Calculated properties

With r²SCAN+rVV10 shifted to the HSE06 gap, we obtain for C24H16Mo3N4O9 [C2] a direct-transition absorption onset at α = 1 × 10⁴ cm⁻¹ of 3.37 eV, a calculated absorption onset energy minus bandgap of 0.04 eV, a direct-transition absorption onset at α = 10 × 10⁴ cm⁻¹ of 3.89 eV, an α at 589 nm (direct transitions only) of 0.00 per μm and a limiting efficiency of a 0.5-micrometre-thick solar cell based on the direct absorption spectrum of 1.8 %. With DFT (r2SCAN), we obtain for SrLaPd2Ge4 [Amm2, No. 38] a mean Sr Bader volume of 18.7 Å^3, a mean La Bader volume of 22.8 Å^3, a mean Pd Bader volume of 21.0 Å^3 and a mean Ge Bader volume of 22.0 Å^3.